1. Langmuir–Hinshelwood step acac(ad) + O(ad) → CH<sub>3</sub>C(O)CHC(CH<sub>2</sub>)O(ad) + OH(ad) on Ni(111), acac: acetylacetonate: harmonic transition-state theory on r²SCAN+rVV10//rev-vdW-DF2 (remark: the same calculation in rev-vdW-DF2 missed its lab check on barriers; no saddle was found on the path) log10 of the forward reaction rate per site in s⁻¹ at unit coverages and 200 °C 3.4, log10 of the forward reaction rate per site in s⁻¹ at unit coverages and 300 °C 5.2, log10 of the forward reaction rate per site in s⁻¹ at unit coverages and 400 °C 6.5, base-10 logarithm of the per-site reverse rate constant in s⁻¹ at 300 °C and unit coverages 3.9
2. elementary step MoO<sub>2</sub>Cl<sub>2</sub>* → MoOCl<sub>2</sub>* + O* on CH<sub>3</sub>-covered Mo(110) with 7.1 preadsorbed CH<sub>3</sub> per nm², surface cell area 1.12 nm²: harmonic transition-state theory on r²SCAN+rVV10//rev-vdW-DF2 (remark: the same calculation in rev-vdW-DF2 missed its lab check on clean surfaces' barriers; the saddle has no imaginary mode on a rigid slab; may be too fast, as any rise to the separated fragments isn't counted) log10(k<sub>f</sub>/s⁻¹) at 200 °C 10.3, log10(k<sub>f</sub>/s⁻¹) at 300 °C 10.8, log10(k<sub>f</sub>/s⁻¹) at 400 °C 11.1, log₁₀ of the reaction probability per gas-surface collision at 300 °C, without blocking by the layer 0.0
3. bond-breaking step that turns adsorbed CH<sub>3</sub>N(CH<sub>3</sub>)CHCH(CH<sub>3</sub>)O into adsorbed CH<sub>3</sub>CHCHN(CH<sub>3</sub>)CH<sub>3</sub> plus oxygen adatom on Ni/Si-terminated NiSi(111): harmonic transition-state theory on optB88-vdW//rev-vdW-DF2 (remark: the same calculation in rev-vdW-DF2 missed its lab check on barriers) log10(k<sub>f</sub>/s⁻¹) at 200 °C 3.0, log10(k<sub>f</sub>/s⁻¹) at 300 °C 4.9, log10(k<sub>f</sub>/s⁻¹) at 400 °C 6.2, base-10 logarithm of the per-site reverse rate constant in s⁻¹ at 300 °C and unit coverages -4.4
4. step in which adsorbed CH<sub>2</sub>CH and adsorbed O react to give adsorbed CH<sub>2</sub>C and adsorbed OH on Ru(0001): harmonic transition-state theory on optB88-vdW//rev-vdW-DF2 (remark: the same calculation in rev-vdW-DF2 missed its lab check on barriers) log10 of the forward reaction rate per site in s⁻¹ at unit coverages and 200 °C 0.1, log10 of the forward reaction rate per site in s⁻¹ at unit coverages and 300 °C 2.4, log10 of the forward reaction rate per site in s⁻¹ at unit coverages and 400 °C 4.1, base-10 logarithm of the per-site reverse rate constant in s⁻¹ at 300 °C and unit coverages 3.8
5. reaction Co(tmeda)Cl2* → Co(tmeda)Cl* + Cl* on Co/Si-terminated CoSi(100), tmeda: tetramethylethylenediamine: harmonic transition-state theory on rev-vdW-DF2 (remark: this method missed its lab check on barriers) log10(k<sub>f</sub>/s⁻¹) at 200 °C 11.0, log10(k<sub>f</sub>/s⁻¹) at 300 °C 11.5, log10(k<sub>f</sub>/s⁻¹) at 400 °C 11.7, base-10 logarithm of the per-site reverse rate constant in s⁻¹ at 300 °C and unit coverages 13.1, log₁₀ of the surface reaction probability per collision from the gas phase at 300 °C 0.0
6. reaction Rh(C2H4)(Cp)* → Rh(Cp)* + C2H4* on Rh(211): harmonic transition-state theory on rev-vdW-DF2 (remark: this method missed its lab check on barriers) log10(k<sub>f</sub>/s⁻¹) at 200 °C 10.9, log10(k<sub>f</sub>/s⁻¹) at 300 °C 11.3, log10(k<sub>f</sub>/s⁻¹) at 400 °C 11.7, base-10 logarithm of the per-site reverse rate constant in s⁻¹ at 300 °C and unit coverages 4.0
7. elementary step CH<sub>2</sub>CH* → C<sub>2</sub>H<sub>2</sub>* + H* on the N-terminated (10-11) surface of ε-phase TaN: harmonic transition-state theory on RPBE//rev-vdW-DF2 (remark: the barrier may be too low, as DFT didn't follow the whole path) log10(k<sub>f</sub>/s⁻¹) at 200 °C 10.6, log10(k<sub>f</sub>/s⁻¹) at 300 °C 11.1, log10(k<sub>f</sub>/s⁻¹) at 400 °C 11.5, base-10 logarithm of the per-site reverse rate constant in s⁻¹ at 300 °C and unit coverages 2.4
8. reaction SiH<sub>3</sub>F* → SiH<sub>3</sub>* + F* on Ru/Si-terminated CsCl-type RuSi(110): harmonic transition-state theory on RPBE//rev-vdW-DF2 (remark: it probably has a faster way to split) log10(k<sub>f</sub>/s⁻¹) at 200 °C 0.9, log10(k<sub>f</sub>/s⁻¹) at 300 °C 3.0, log10(k<sub>f</sub>/s⁻¹) at 400 °C 4.4, base-10 logarithm of the per-site reverse rate constant in s⁻¹ at 300 °C and unit coverages 7.6, log₁₀ of the surface reaction probability per collision from the gas phase at 300 °C -4.8
9. the reaction cyclo[CH(O)CHCHCHCHCHCHCH]* → cyclo[C(O)CHCHCHCHCHCHCH]* + H* on Cu(111): harmonic transition-state theory on r²SCAN+rVV10//rev-vdW-DF2 (remark: the same calculation in rev-vdW-DF2 missed its lab check on barriers) log10(k<sub>f</sub>/s⁻¹) at 200 °C 7.0, log10(k<sub>f</sub>/s⁻¹) at 300 °C 8.2, log10(k<sub>f</sub>/s⁻¹) at 400 °C 9.0, base-10 logarithm of the per-site reverse rate constant in s⁻¹ at 300 °C and unit coverages 0.9
10. reaction Si<sub>3</sub>H<sub>8</sub>* + Cl* → SiH<sub>3</sub>SiH<sub>2</sub>SiH<sub>2</sub>* + HCl* on Si-terminated Mo<sub>3</sub>Si(110): harmonic transition-state theory on RPBE//rev-vdW-DF2 log10 of the forward reaction rate per site in s⁻¹ at unit coverages and 200 °C 0.9, log10 of the forward reaction rate per site in s⁻¹ at unit coverages and 300 °C 3.0, log10 of the forward reaction rate per site in s⁻¹ at unit coverages and 400 °C 4.5
11. step in which adsorbed HCOOH and adsorbed F react to give adsorbed HCOO and adsorbed HF on Ir(111): harmonic transition-state theory on optB88-vdW//rev-vdW-DF2 (remark: the same calculation in rev-vdW-DF2 missed its lab check on barriers; a lower minimum lies just before the saddle) log10 of the forward reaction rate per site in s⁻¹ at unit coverages and 200 °C 13.0, log10 of the forward reaction rate per site in s⁻¹ at unit coverages and 300 °C 13.1, log10 of the forward reaction rate per site in s⁻¹ at unit coverages and 400 °C 13.1
12. bond-breaking step that turns adsorbed AlH(CH<sub>3</sub>)<sub>2</sub>F into adsorbed Al(CH<sub>3</sub>)<sub>2</sub>F plus hydrogen adatom on Al/Ir-terminated IrAl(110): harmonic transition-state theory on optB88-vdW//rev-vdW-DF2 (remark: the same calculation in rev-vdW-DF2 missed its lab check on barriers; a bond is so stretched that an adsorbate may be little more than its pieces) log10(k<sub>f</sub>/s⁻¹) at 200 °C 12.1, log10(k<sub>f</sub>/s⁻¹) at 300 °C 12.3, log10(k<sub>f</sub>/s⁻¹) at 400 °C 12.5
13. the reaction NH* + O* → OH* + N* on Ni-terminated δ-Ni2Si(100) (axes b < a < c): harmonic transition-state theory on rev-vdW-DF2 (remark: this method missed its lab check on barriers) log10 of the forward reaction rate per site in s⁻¹ at unit coverages and 200 °C 6.2, log10 of the forward reaction rate per site in s⁻¹ at unit coverages and 300 °C 7.3, log10 of the forward reaction rate per site in s⁻¹ at unit coverages and 400 °C 8.1, base-10 logarithm of the per-site reverse rate constant in s⁻¹ at 300 °C and unit coverages 10.8
14. reaction Pt(cyclo[CH2CH2CHCHCH2CHCHCH])(CH3)2* → Pt(CH3)2* + cyclo[CH2CH2CHCHCH2CHCHCH]* on Si-terminated PtSi(011) (axes b < a < c): harmonic transition-state theory on optB88-vdW//rev-vdW-DF2 (remark: the same calculation in rev-vdW-DF2 missed its lab check on barriers; the saddle is mainly another motion than the bond's breaking) log10(k<sub>f</sub>/s⁻¹) at 200 °C 3.6, log10(k<sub>f</sub>/s⁻¹) at 300 °C 5.3, log10(k<sub>f</sub>/s⁻¹) at 400 °C 6.5
15. dissociation of adsorbed SiHF<sub>2</sub> into SiF<sub>2</sub>* and H* on Si-terminated NbSi<sub>2</sub>(10-12): harmonic transition-state theory on r²SCAN+rVV10//rev-vdW-DF2 (remark: the same calculation in rev-vdW-DF2 missed its lab check on barriers) log10(k<sub>f</sub>/s⁻¹) at 200 °C 11.1, log10(k<sub>f</sub>/s⁻¹) at 300 °C 11.5, log10(k<sub>f</sub>/s⁻¹) at 400 °C 11.8, base-10 logarithm of the per-site reverse rate constant in s⁻¹ at 300 °C and unit coverages 8.8
16. the reaction acac* → CH3CCHC(CH3)O* + O* on Al/Rh-terminated RhAl(110), acac: acetylacetonate: harmonic transition-state theory on rev-vdW-DF2 (remark: this method missed its lab check on barriers) log10(k<sub>f</sub>/s⁻¹) at 200 °C 9.0, log10(k<sub>f</sub>/s⁻¹) at 300 °C 9.7, log10(k<sub>f</sub>/s⁻¹) at 400 °C 10.1, base-10 logarithm of the per-site reverse rate constant in s⁻¹ at 300 °C and unit coverages 7.6
17. cleavage of iodine from surface-bound SiF<sub>2</sub>I, with SiF<sub>2</sub> and I both staying adsorbed, on C54-TiSi<sub>2</sub>(111) terminated by silicon: harmonic transition-state theory on optB88-vdW//rev-vdW-DF2 (remark: the same calculation in rev-vdW-DF2 missed its lab check on barriers) log10(k<sub>f</sub>/s⁻¹) at 200 °C 11.3, log10(k<sub>f</sub>/s⁻¹) at 300 °C 11.5, log10(k<sub>f</sub>/s⁻¹) at 400 °C 11.6, base-10 logarithm of the per-site reverse rate constant in s⁻¹ at 300 °C and unit coverages 10.6
18. bond-breaking step that turns adsorbed CoH(PF<sub>2</sub>) into adsorbed Co(PF<sub>2</sub>) plus hydrogen adatom on Al/Co-terminated CoAl(110): harmonic transition-state theory on rev-vdW-DF2 (remark: this method missed its lab check on barriers) log10(k<sub>f</sub>/s⁻¹) at 200 °C 11.9, log10(k<sub>f</sub>/s⁻¹) at 300 °C 12.1, log10(k<sub>f</sub>/s⁻¹) at 400 °C 12.2, base-10 logarithm of the per-site reverse rate constant in s⁻¹ at 300 °C and unit coverages 11.5
19. Br loss from SiBrCl* to give SiCl* and Br* on the Si-terminated (210) facet of TiSi (axis convention b < c < a): harmonic transition-state theory on r²SCAN+rVV10//rev-vdW-DF2 (remark: the same calculation in rev-vdW-DF2 missed its lab check on barriers) log10(k<sub>f</sub>/s⁻¹) at 200 °C 10.8, log10(k<sub>f</sub>/s⁻¹) at 300 °C 11.1, log10(k<sub>f</sub>/s⁻¹) at 400 °C 11.4, base-10 logarithm of the per-site reverse rate constant in s⁻¹ at 300 °C and unit coverages 11.5
20. SiF<sub>4</sub>* → SiF<sub>3</sub>* + F* on the Si-terminated tetragonal MoSi<sub>2</sub>(112) surface: harmonic transition-state theory on RPBE//rev-vdW-DF2 (remark: DFT didn't follow the whole path) log10(k<sub>f</sub>/s⁻¹) at 200 °C -0.5, log10(k<sub>f</sub>/s⁻¹) at 300 °C 1.6, log10(k<sub>f</sub>/s⁻¹) at 400 °C 3.1, base-10 logarithm of the per-site reverse rate constant in s⁻¹ at 300 °C and unit coverages -6.1, log₁₀ of the surface reaction probability per collision from the gas phase at 300 °C -14.2
21. dissociation of adsorbed H<sub>2</sub>O into OH* and H* on Al-terminated Al<sub>3</sub>Ta(110): harmonic transition-state theory on optB88-vdW//rev-vdW-DF2 (remark: the same calculation in rev-vdW-DF2 missed its lab check on barriers) log10(k<sub>f</sub>/s⁻¹) at 200 °C 8.5, log10(k<sub>f</sub>/s⁻¹) at 300 °C 9.2, log10(k<sub>f</sub>/s⁻¹) at 400 °C 9.7, base-10 logarithm of the per-site reverse rate constant in s⁻¹ at 300 °C and unit coverages 0.9, log₁₀ of the surface reaction probability per collision from the gas phase at 300 °C -1.6
22. the reaction CH2NH* → CH2N* + H* on Al-terminated θ-CuAl2(001): harmonic transition-state theory on optB88-vdW//rev-vdW-DF2 (remark: the same calculation in rev-vdW-DF2 missed its lab check on barriers) log10(k<sub>f</sub>/s⁻¹) at 200 °C 0.9, log10(k<sub>f</sub>/s⁻¹) at 300 °C 3.1, log10(k<sub>f</sub>/s⁻¹) at 400 °C 4.7, base-10 logarithm of the per-site reverse rate constant in s⁻¹ at 300 °C and unit coverages 5.3, log₁₀ of the surface reaction probability per collision from the gas phase at 300 °C 0.0
23. CH<sub>3</sub>CH(CH<sub>2</sub>)CH<sub>3</sub> ligand loss from Al(CH<sub>3</sub>CH(CH<sub>2</sub>)CH<sub>3</sub>)I2* to give AlI<sub>2</sub>* and CH<sub>3</sub>CH(CH<sub>2</sub>)CH<sub>3</sub>* on aluminum-terminated γ-TiAl(110): harmonic transition-state theory on rev-vdW-DF2 (remark: this method missed its lab check on barriers; only an estimate, as no saddle converged) log10(k<sub>f</sub>/s⁻¹) at 200 °C 9.7, log10(k<sub>f</sub>/s⁻¹) at 300 °C 10.1, log10(k<sub>f</sub>/s⁻¹) at 400 °C 10.4, base-10 logarithm of the per-site reverse rate constant in s⁻¹ at 300 °C and unit coverages 10.7, log₁₀ of the surface reaction probability per collision from the gas phase at 300 °C 0.0
24. step in which adsorbed WO<sub>2</sub>Cl<sub>2</sub> and adsorbed B react to give adsorbed WO<sub>2</sub>Cl and adsorbed BCl on W(110): harmonic transition-state theory on RPBE//rev-vdW-DF2 (remark: a pose with a barely broken bond is lower) log10 of the forward reaction rate per site in s⁻¹ at unit coverages and 200 °C 10.4, log10 of the forward reaction rate per site in s⁻¹ at unit coverages and 300 °C 10.8, log10 of the forward reaction rate per site in s⁻¹ at unit coverages and 400 °C 11.1
25. surface reaction SiCl<sub>2</sub>N(C(CH<sub>3</sub>)(NCH<sub>3</sub>))(CH<sub>3</sub>)(ads) → SiClN(C(CH<sub>3</sub>)(NCH<sub>3</sub>))(CH<sub>3</sub>)(ads) + Cl(ads) on RhSi(011) (MnP structure, Si termination, b < a < c): harmonic transition-state theory on rev-vdW-DF2 (remark: this method missed its lab check on barriers) log10(k<sub>f</sub>/s⁻¹) at 200 °C 12.3, log10(k<sub>f</sub>/s⁻¹) at 300 °C 12.3, log10(k<sub>f</sub>/s⁻¹) at 400 °C 12.4, base-10 logarithm of the per-site reverse rate constant in s⁻¹ at 300 °C and unit coverages 7.0
26. reaction MoH2Cp2* → MoHCp2* + H* on Mo/N-terminated β-Mo2N(001): harmonic transition-state theory on r²SCAN+rVV10//rev-vdW-DF2 (remark: the same calculation in rev-vdW-DF2 missed its lab check on barriers; it probably has a faster way to split) log10(k<sub>f</sub>/s⁻¹) at 200 °C 9.1, log10(k<sub>f</sub>/s⁻¹) at 300 °C 9.8, log10(k<sub>f</sub>/s⁻¹) at 400 °C 10.4, base-10 logarithm of the per-site reverse rate constant in s⁻¹ at 300 °C and unit coverages 11.0, log₁₀ of the surface reaction probability per collision from the gas phase at 300 °C 0.0
27. surface reaction NH<sub>3</sub>(ads) + I(ads) → NH<sub>2</sub>(ads) + HI(ads) on Hf/N-terminated HfN(100): harmonic transition-state theory on r²SCAN+rVV10//rev-vdW-DF2 (remark: the same calculation in rev-vdW-DF2 missed its lab check on barriers; the program warned about an electronic state; a lower path, on which other bonds change too, may exist; freeing the products takes more than this barrier; a lower minimum lies just before the saddle; probably too high; only an estimate, as no saddle converged; a reactant or product has no intact minimum) log10 of the forward reaction rate per site in s⁻¹ at unit coverages and 200 °C -8.2, log10 of the forward reaction rate per site in s⁻¹ at unit coverages and 300 °C -4.5, log10 of the forward reaction rate per site in s⁻¹ at unit coverages and 400 °C -1.9
28. CHCHCHCHCH* fragmentation step giving CHCHCHCH* + CH* on a TiN(100) slab with an N/Ti mixed termination: harmonic transition-state theory on rev-vdW-DF2 (remark: this method missed its lab check on barriers) log10(k<sub>f</sub>/s⁻¹) at 200 °C -2.9, log10(k<sub>f</sub>/s⁻¹) at 300 °C -0.1, log10(k<sub>f</sub>/s⁻¹) at 400 °C 1.8, base-10 logarithm of the per-site reverse rate constant in s⁻¹ at 300 °C and unit coverages 8.8
29. step in which adsorbed AlH(CH<sub>3</sub>)<sub>2</sub>F and adsorbed TiF<sub>3</sub> react to give adsorbed Ti(CH<sub>3</sub>)F<sub>3</sub> and adsorbed AlH(CH<sub>3</sub>)F on Al-terminated Al<sub>3</sub>Ti(110): harmonic transition-state theory on rev-vdW-DF2 (remark: this method missed its lab check on barriers) log10 of the forward reaction rate per site in s⁻¹ at unit coverages and 200 °C 8.4, log10 of the forward reaction rate per site in s⁻¹ at unit coverages and 300 °C 8.9, log10 of the forward reaction rate per site in s⁻¹ at unit coverages and 400 °C 9.2, base-10 logarithm of the per-site reverse rate constant in s⁻¹ at 300 °C and unit coverages 4.5
30. Al(CH<sub>3</sub>CH(CH<sub>2</sub>)CH<sub>3</sub>)2* + ScCl<sub>3</sub>* → Al(CH<sub>3</sub>CH(CH<sub>2</sub>)CH<sub>3</sub>)2Cl* + ScCl<sub>2</sub>* on the Al/Sc-terminated Al<sub>3</sub>Sc(111) surface: harmonic transition-state theory on RPBE//rev-vdW-DF2 log10 of the forward reaction rate per site in s⁻¹ at unit coverages and 200 °C 0.4, log10 of the forward reaction rate per site in s⁻¹ at unit coverages and 300 °C 2.6, log10 of the forward reaction rate per site in s⁻¹ at unit coverages and 400 °C 4.1, base-10 logarithm of the per-site reverse rate constant in s⁻¹ at 300 °C and unit coverages 10.1
31. dissociation of adsorbed H<sub>2</sub>O into OH* and H* on Si-terminated TaSi<sub>2</sub>(10-12): harmonic transition-state theory on RPBE//rev-vdW-DF2 (remark: the surface itself rearranges) log10(k<sub>f</sub>/s⁻¹) at 200 °C 6.3, log10(k<sub>f</sub>/s⁻¹) at 300 °C 7.2, log10(k<sub>f</sub>/s⁻¹) at 400 °C 7.9, base-10 logarithm of the per-site reverse rate constant in s⁻¹ at 300 °C and unit coverages 0.4, log₁₀ of the surface reaction probability per collision from the gas phase at 300 °C -7.9